DFT results

formula; space group; case; theory; remark; substitutional energy [eV]
NaRuBi2O6; R3; S_O (3-fold site), substitution level 1/18; BLYP; doubtful: it includes the strain energy of another functional's geometry; 2.40